{"compound": "tin vanadium oxide SnV₆O₁₂", "space_group": "I4/m", "system": "along: 0 0 1", "method": "r2SCAN+U", "ideal strength under tension parallel to c [GPa]": 18.9, "critical strain at the ideal tensile strength [%]": 12}